Calculated properties

| crystal | symmetry | functional | volume [Å^3/atom] |
|---|---|---|---|
| PZT 50/50 | P4mm | DFT (PBEsol) | 13 |